{"compound": "YPtSn2", "space_group": "P4/mmm", "method": "GGA-PBE", "volume [Å³ per atom]": 22.6}
{"compound": "In6PAs3Sb2", "space_group": "P3m1", "method": "GGA-PBEsol", "density of states within about 0.4 eV of the Fermi level [states/eV per atom]": 0.483}
{"compound": "In2GeSnO7", "space_group": "Cm", "method": "LDA", "computed band gap [eV]": 1.49}
{"compound": "MnFe3Pd2Ni2", "space_group": "P4mm", "method": "r²SCAN", "magnetic moment [μB per atom]": 1.89}
{"compound": "B2 MnPt", "space_group": "Pm-3m", "method": "GGA-PBEsol", "remark": "not the ground state; doubtful", "density of states within about 0.2 eV of the Fermi level [states/eV per atom]": 0.734, "mean Fermi velocity [10⁵ m/s]": 4.098, "spin polarisation near the Fermi level [%]": -51.47}
{"compound": "Sc2YN3", "space_group": "P-3m1", "method": "GGA-PBEsol", "formation energy [eV per atom]": -2.22}
{"compound": "Ba2TiSnO6", "space_group": "P4/mmm", "system": "at 10 GPa", "method": "GGA-PBEsol", "volume [Å³ per atom]": 12.6}
{"compound": "Pd4Sn2Si3", "space_group": "Amm2", "system": "lattice parameters set to Pd4Ge2Si3 values", "method": "r2SCAN+rVV10", "density of states within about 0.2 eV of the Fermi level [states/eV per atom]": 0.365}